Computed values

When intermetallic Hf5Sn3 [P6_3/mcm] is calculated with r2SCAN, the bulk modulus is 121 GPa.

When BaGeTeO6 [P-6c2] is calculated with r2SCAN, the bulk modulus is 106 GPa.

We ran r2SCAN on ZrNb2N2 [R-3m] and found that its bulk modulus is 255 GPa.

When scandium titanium nitride (ScTi3N4) [R-3m] is calculated with PBEsol, the bulk modulus is 278 GPa.